We ran PBE+D3(BJ) on palladium disulfide (PdS₂) (space group Pbca, no. 61) (-3% uniaxial deformation along [001], cell otherwise fixed) (remark: doubtful: the k-mesh, or the interpolation on it, may be too coarse) and found that its ΔE vs. the undeformed cell is 2.231 meV per atom and its σ (uniaxial, tension positive) is -1.361 GPa.